Calculated properties

Si(100)-(2×1):H with one H per dimer atom versus amorphous SiO2 with 4.1 OH nm⁻², initial uptake of dicarbonyl(cyclopentadienyl)(ethyl)ruthenium with no inhibitor, precursor at 10 Pa | transition-state theory on optB88-vdW//r2SCAN+rVV10 (no better than guessing on published processes) (remark: r2SCAN+rVV10 missed its lab check on sticking probabilities; first steps on ideal surfaces, not a film's selectivity; one patch of a glass that a learned potential made; the slab has a lower form; this approach missed its lab check on selectivity; uptake on SiO2 is rough) | log10 uptake selectivity (rate on H-terminated Si over rate on SiO2) at 150 °C: -15.1 | log10 uptake selectivity (rate on H-terminated Si over rate on SiO2) at 250 °C: -12.0 | log10 uptake selectivity (rate on H-terminated Si over rate on SiO2) at 350 °C: -10.0